Computed values

We ran r²SCAN on RbClF4 in I4/mcm and found that its mass per unit volume is 2.91 g cm⁻³, its energy relative to the most stable decomposition products is 7 meV per atom and its energy of cohesion is 2.47 eV atom⁻¹.